DFT results

Compound, Symmetry, System, Method, Remark, Core-level C 1s binding-energy shift (relative to C on Si's site at charge 0) [eV], Initial-state part of the C 1s shift (relative to C on Si's site at charge 0) [eV], Final-state (screening) part of the C 1s shift (relative to C on Si's site at charge 0) [eV]
quartz (silica), P3₂21, "O-site C, charge -2, atom: C with 3 Si at 1.75 to 1.78 Å, part of the defect", r2SCAN ΔSCF, such values missed their lab check, -12.38, -11.24, -1.14